First-principles data

(001)-oriented monoclinic P21/c ZrO₂ between two O-ended RuO₂(100) electrodes, short-circuited, 8 cation planes thick, clamped to the polar phase's lattice, twofold axis a along the polar phase's long axis, rutile RuO2 strained to fit the film, abrupt single-domain model by spin-polarized r2SCAN+rVV10 on geometries relaxed without spin (remark: not checked against measurements; an electrode reconstructed; an energy is sensitive to spin; an electrode reconstructed in the reference capacitor; the film didn't stay polar in the reference capacitor) -> energy relative to the same capacitor with a film that started polar 38 meV per formula unit